When Nb4ZnS8 [#216] is calculated with r²SCAN+rVV10, the net spin moment is 0.0 μ_B/atom. When Zn2GeO4 [#148] is calculated with r2SCAN meta-GGA, the net spin moment is 0.0 μ_B/atom. When Sc3S4 [#65] is calculated with r²SCAN+rVV10, the net spin moment is 0.0 μ_B/atom. When V3P2S [#194] is calculated with GGA-PBEsol, the net spin moment is 0.0 μ_B/atom. When Au5Tl3S4 [#166] is calculated with r2SCAN meta-GGA, the net spin moment is 0.0 μ_B/atom. When W2AlLiSi3N8 [#51] is calculated with r2SCAN meta-GGA, the net spin moment is 0.0 μ_B/atom. We ran r2SCAN meta-GGA on BaNi3P8 [Cmcm] and found that its net spin moment is 0.0 μ_B/atom. When W2ZrN4 [#58] is calculated with r2SCAN meta-GGA, the net spin moment is 0.0 μ_B/atom.